Calculations on a Zn atom (bonded to 4 O; 3.62 Å from the defect) at interstitial H (charge -1; as a hydroxyl; nearest metals Ga at 2.3 Å, In at 2.8 Å, In at 2.9 Å, In at 3.2 Å and In at 3.3 Å) in amorphous InGaZnO4 with LAK on r2SCAN geometries (remark: such values missed their lab check; a learned potential made the glass; it may ionize in a larger cell; metals trap two of the electrons, and in HSE06 such forms are almost never as stable as charge +1) yield a quadrupole coupling C_Q of ⁶⁷Zn of 28.2 MHz.